First-principles data

At the r²SCAN ΔSCF level, the Li–B complex (Li_i–B_Si) in alpha-quartz SiO2 (charge 0, atom: B with 4 O at 1.44 to 1.52 Å and 1 Li at 2.42 Å, part of the defect) (remark: such values missed their lab check, which had only other elements) shows a B 1s binding energy minus that of boron substituting for silicon in charge state -1 of 1.36 eV, an initial-state contribution to the B 1s core-level shift relative to substitutional B on the Si site in charge state -1 of 1.40 eV and a final-state screening term in ΔE_B(B 1s) relative to B_Si(q = -1) of -0.04 eV.